Simulation summary

Task: estimate the r2SCAN result for the (100) surface of Co₂Sc₅ in C2/c, No. 15 (non-spin-polarized).
Answer: electron work function 2.8 eV

Q: What does r2SCAN+rVV10 give for Bi3O2Te3 in I4/mmm?
A: The formation energy per atom is -0.6 eV atom⁻¹.

Q: What does r2SCAN+U give for KO₇V₃ in C2/m, No. 12 (remark: the magnetic order is undecided)?
A: The site magnetic moment (max.) is 0.71 μ_B, the magnetization is 0.16 T and the FM stabilisation energy against the most favourable competing order is 0.0 meV per magnetic atom.

Q: What does r2SCAN give for the (102) surface of Cl₂GeS in Pnna, No. 52?
A: The surface energy γ is 0.0 J/m^2.